NiMnAc2O6 (nickel manganese actinium oxide) in R-3, transition: Curie by r²SCAN → retention of local moment size upon spin disordering 97 %, pressure change ΔP induced by magnetic disorder 0.0 GPa